DFT results

According to optB88-vdW, ordered MoS0.25Se1.75 (space group P3m1) (+1.6% biaxial strain parallel to (0001)) has a calculated smallest direct gap of 0.810 eV.

At the GGA-PBE level, ordered PdGe0.5Si0.5 (space group P21/m) shows a density of states within about 0.2 eV of the Fermi level of 0.280 states/eV per atom, a shear modulus (Hill average) of 49.56 GPa and a Young's modulus (Hill average) of 131.8 GPa.